Calculated properties

[PBEsol+DMFT] LaCuO3 [R-3c], Sb substituting for Cu, 1 in 8: largest screened d-shell local moment in the paramagnetic phase = 0.522 μ_B, max. instantaneous d moment = 1.011 μ_B
[HSE12s] PtPdNi2Ge4 [Pm], zinc-for-platinum substitution (ZnPt), 1 in 4: DOS near EF (about ±0.4 eV) = 0.236 states/eV per atom